Simulation summary

compound; case; method; formation energy [eV]
In2GaTeSe2; neutral In vacancy (site 1 of 4) in a sheet, 36-atom cell, from the pure elements; DFT (PBEsol); 3.24